Crystal; System; Functional; Remark; Result
HCOOH* → HCOO* + H* on ethylbenzene-precovered Ru(10-15) (1.8 molecules/nm²); 1.69 nm² cell, PhEt: ethylbenzene; RPBE//rev-vdW-DF2; "not checked against measurements; an adsorbed state may be short-lived"; reaction energy (each species adsorbed separately) -1.78 eV
the reaction SiH3CH3* → CH3* + SiH3* on Si-terminated PtSi(011) (axes b < a < c) precovered with 17.7 Pt per nm²; 1.58 nm² cell; r2SCAN+rVV10//rev-vdW-DF2; "not checked against measurements; an adsorbed state may be short-lived; it may split as it lands; a bond is so stretched that an adsorbate may be little more than its pieces"; reaction energy (each species adsorbed separately) -1.42 eV
the reaction Al(N(CH3)3)* → Al* + N(CH3)3* on Al/Ru-terminated RuAl(110); -; rev-vdW-DF2; this method puts whole depositions too far uphill; reaction energy (each species adsorbed separately) 0.15 eV
reaction of adsorbed Rh(acac)3 with adsorbed O to Rh(acac)2* + CH3C(O)2CHC(CH3)O* on Rh(100); acac: acetylacetonate; RPBE//rev-vdW-DF2; this method puts whole depositions too far uphill; reaction energy (each species adsorbed separately) -0.04 eV
elementary step AlH(CH3)Cl* → Al(CH3)Cl* + H* on the Al/Cu-terminated θ-CuAl2(101) surface; -; optB88-vdW//rev-vdW-DF2; this method puts whole depositions too far uphill; reaction energy (each species adsorbed separately) -0.07 eV
reaction Al(CH3CH(CH2)CH3)(EtCp)* → Al(CH3CH(CH2)CH3)* + (EtCp)* on Al-terminated Ni2Al3(10-11); -; optB88-vdW//rev-vdW-DF2; "this method puts whole depositions too far uphill; an adsorbate's ring lies on the surface, and has nearly left its metal"; reaction energy (each species adsorbed separately) -0.90 eV
reaction HfH(cyclo[CCHCHCHCH])(Cp)* → HfH(cyclo[CCHCHCHCH])* + (Cp)* on Hf/N-terminated HfN(100); -; RPBE//rev-vdW-DF2; this method puts whole depositions too far uphill; reaction energy (each species adsorbed separately) 0.55 eV
amorphous Si3N4 with 4.3 NH2 and 4.3 NH per nm²; "etch step (*N)SiF3 + HF(g) → *NH + SiF4(g) (HF breaking the last Si-N back bond; once the site has reacted with 2 HF; the site also has a dative bond to *NH2), at the Si that starts bonded to F at 1.61, F at 1.61, F at 1.63, N at 1.73 and N at 2.15 Å, whose 1.73 Å bond breaks, 1.16 nm² cell"; HSE06-D3(BJ)//r2SCAN+rVV10 with a CCSD(T) cluster correction; "not checked against measurements; its edge-sharing tetrahedra may be unusually reactive; one patch of a glass that a learned potential made; one site of one small amorphous model; the surface is metastable, as it has a lower form"; "reaction energy (from the separated reactants to the separated products) -0.52 eV; reaction energy (from the separated reactants to the adsorbed products, before desorption) -1.10 eV; desorption energy of the gaseous product 0.58 eV"